First-principles data

compound  space group  theory  largest atomic moment [μB]  magnetisation [T]
monoclinic molybdenum(V) oxide (Mo<sub>2</sub>O<sub>5</sub>)  C2/c, No. 15  HSE06  1.39  0.00